Q: What does GGA-PBEsol give for rutile TiO2 [P42/mnm] (+1% uniaxial strain along [001])?
A: The mean strain normal to the load axis is -0.344 %.

Task: estimate the PBE+D3(BJ) result for brucite-type H2CdO2 (-1% [0001] uniaxial strain).
Answer: mean strain normal to the load axis 0.150 %